Calculated properties

Compound	Space group	System	Theory	Remark	Highest zone-center phonon frequency [cm⁻¹]
tetragonal MgLaGa2	P4/mmm	-	optPBE-vdW	without LO-TO splitting	204
α-boron suboxide	-	6 GPa	r2SCAN	without LO-TO splitting	1196
orthorhombic TiAgB	Cmcm	under biaxial strain of +2.4% in the (100) plane, other dimensions fixed	r2SCAN	without LO-TO splitting	775
Sc2OSeF2	R-3m	-	r2SCAN	without LO-TO splitting	620
rhombohedral CaMgBiCl	R-3m	-	r2SCAN+D3(BJ)	without LO-TO splitting	256
rhombohedral SrPdF6	R-3m	-	PBEsol	without LO-TO splitting	578
monoclinic CaMg3H4As4	P2	-	PBEsol	without LO-TO splitting	1967
rhombohedral Nb2TaMo4	R3m	-	PBEsol	without LO-TO splitting	247
rhombohedral Hf2V3Cu	R-3m	-	PBEsol	without LO-TO splitting	301
cubic cobalt mononitride	F-43m	uniaxial strain ε = -1.5% along [110]	r2SCAN	without LO-TO splitting	649
rhombohedral RbAsTe2	R3m	-	PBEsol	without LO-TO splitting	182
Ta5Cr	C2/m	-	PET-OMat-S (machine-learned potential)	without LO-TO splitting	216
rhombohedral HgZn4Se2Te3	R3m	uniaxial strain ε = +1.2% along [11-20]	Stillinger-Weber (force field)	without LO-TO splitting	313
orthorhombic NbCuNi6	Cmmm	2 GPa	PET-OMat-S (machine-learned potential)	without LO-TO splitting	275
cubic KBaTi2O6	Fm-3m	-	GAM	doubtful; without LO-TO splitting	686
orthorhombic MnRh	Pmma	-	PBEsol	not the ground state; doubtful; without LO-TO splitting	276